isotropic Eliashberg theory in PBEsol gives TiZnAl (Cmmm) a superconducting critical temperature Tc from the isotropic Eliashberg equations of 0.0 K.
isotropic Eliashberg theory in PBEsol gives ZrTiN₂ (R-3m) a superconducting critical temperature Tc from the isotropic Eliashberg equations of 9.0 K.
isotropic Eliashberg theory in r2SCAN predicts that TiCu₂Zn (Fm-3m) has a superconducting critical temperature Tc from the isotropic Eliashberg equations of 0.0 K.
isotropic Eliashberg theory in PBEsol predicts that TlPbBi (P-6m2) has a superconducting critical temperature Tc from the isotropic Eliashberg equations of 3.9 K.
isotropic Eliashberg theory in PBEsol gives Ir₃Si (I4/mcm) a superconducting critical temperature Tc from the isotropic Eliashberg equations of 1.0 K.
isotropic Eliashberg theory in PBEsol gives CaPdBi (F-43m) a superconducting critical temperature Tc from the isotropic Eliashberg equations of 0.4 K.
isotropic Eliashberg theory in PBEsol gives Rh₃H₈ (Pm-3m) a superconducting critical temperature Tc from the isotropic Eliashberg equations of 9.4 K.
isotropic Eliashberg theory in PBEsol predicts that ScZrCo₄Si₄ (P4/mmm) has a superconducting critical temperature Tc from the isotropic Eliashberg equations of 0.0 K.
isotropic Eliashberg theory in PBEsol predicts that AgInSe2 (R-3m) has a superconducting critical temperature Tc from the isotropic Eliashberg equations of 3.6 K.
isotropic Eliashberg theory in PBEsol predicts that SrAcTl₂ (Amm2) has a superconducting critical temperature Tc from the isotropic Eliashberg equations of 1.8 K.
isotropic Eliashberg theory in PBEsol predicts that Th3C2N (P-3m1) has a superconducting critical temperature Tc from the isotropic Eliashberg equations of 10.4 K.
isotropic Eliashberg theory in PBEsol gives SrPd₂Cd₂ (I4/mmm) a superconducting critical temperature Tc from the isotropic Eliashberg equations of 0.0 K.
isotropic Eliashberg theory in PBEsol predicts that Hf2Cu (I4/mcm) has a superconducting critical temperature Tc from the isotropic Eliashberg equations of 8.1 K.
isotropic Eliashberg theory in PBEsol gives Rh₂BH (P6₃/mmc) a superconducting critical temperature Tc from the isotropic Eliashberg equations of 0.4 K.
isotropic Eliashberg theory in PBEsol predicts that ScBeSiAs (P4/nmm) has a superconducting critical temperature Tc from the isotropic Eliashberg equations of 0.0 K.
isotropic Eliashberg theory in PBEsol predicts that ScNb₂As (Cmcm) has a superconducting critical temperature Tc from the isotropic Eliashberg equations of 0.0 K.
isotropic Eliashberg theory in PBEsol predicts that Ti3Si (Pm-3n) has a superconducting critical temperature Tc from the isotropic Eliashberg equations of 18.6 K.
isotropic Eliashberg theory in PBEsol predicts that BaC (C2/m) has a superconducting critical temperature Tc from the isotropic Eliashberg equations of 0.0 K.
isotropic Eliashberg theory in PBEsol predicts that CaRh₂B₂N (I4/mmm) has a superconducting critical temperature Tc from the isotropic Eliashberg equations of 0.2 K.
isotropic Eliashberg theory in r2SCAN predicts that Y₅GaAl₂Si₇ (P-6m2) has a superconducting critical temperature Tc from the isotropic Eliashberg equations of 4.6 K.
isotropic Eliashberg theory in PBEsol predicts that BaAuSn₃ (P4/nmm) has a superconducting critical temperature Tc from the isotropic Eliashberg equations of 0.1 K.
isotropic Eliashberg theory in PBEsol gives fluorite protactinium dioxide a superconducting critical temperature Tc from the isotropic Eliashberg equations of 0.2 K.
isotropic Eliashberg theory in PBEsol gives LuIn₂ (P6/mmm) a superconducting critical temperature Tc from the isotropic Eliashberg equations of 0.3 K.
isotropic Eliashberg theory in PBEsol predicts that MoPt (Pmma) has a superconducting critical temperature Tc from the isotropic Eliashberg equations of 1.6 K.
isotropic Eliashberg theory in PBEsol gives Ti₆IrPb (Pm-3) a superconducting critical temperature Tc from the isotropic Eliashberg equations of 4.4 K.
isotropic Eliashberg theory in PBEsol predicts that A15 Mo₃Al (Pm-3n) has a superconducting critical temperature Tc from the isotropic Eliashberg equations of 0.0 K. Measurements on it find a superconducting temperature of 0.58 K (A15, highest reported, composition may deviate from 3:1).
isotropic Eliashberg theory in PBEsol predicts that CaCoSi (P4/nmm) has a superconducting critical temperature Tc from the isotropic Eliashberg equations of 0.0 K.
isotropic Eliashberg theory in PBEsol predicts that HfTe (P4/nmm) has a superconducting critical temperature Tc from the isotropic Eliashberg equations of 2.0 K.
isotropic Eliashberg theory in PBEsol predicts that AuBi₂ (Pa-3) has a superconducting critical temperature Tc from the isotropic Eliashberg equations of 1.6 K.
isotropic Eliashberg theory in r2SCAN gives CaPt₃As (P4/nmm) a superconducting critical temperature Tc from the isotropic Eliashberg equations of 5.0 K.
isotropic Eliashberg theory in PBEsol gives LiYPt₂As₂ (P6₃/mmc) a superconducting critical temperature Tc from the isotropic Eliashberg equations of 2.4 K.
isotropic Eliashberg theory in PBEsol gives Rb₃Nb₂O₆ (I4/mmm) a superconducting critical temperature Tc from the isotropic Eliashberg equations of 0.0 K.